Calculated properties

In the lab, LiGaMo2O8 (phase not stated) shows a density of 4.13 g/cm³ (single crystal). According to r2SCAN+rVV10, LiGaMo2O8 (P-1) has a crystallographic density Dx of 4.33 g/cm^3, a signed distance to the hull of all other phases (positive above) of 2 meV per atom and a cohesive energy (E_coh) of 5.44 eV atom⁻¹.

At the r2SCAN+rVV10 level, Co2 Se13 Ta4 (C2/m, monoclinic) shows a ΔEf of -0.68 eV atom⁻¹.

At the r2SCAN level, B4 Ru1 (Pmmn, orthorhombic) shows an atomic volume of 8.1 Å³/atom.

At the DD-r2SCANH with spin-orbit coupling level, chalcopyrite MgSiSb2 shows a calculated band gap of 1.40 eV.